Simulation summary

At the GGA-PBE level, HfTiGe2 (Cmmm) (constrained to the HfTiSi2 lattice) (remark: doubtful) shows an average vF of 3.716 10⁵ m/s.
According to r2SCAN meta-GGA, Au3Sn2Bi2 (Cm) (under 9 GPa) has a density of states within about 0.2 eV of the Fermi energy of 0.363 states/eV per atom.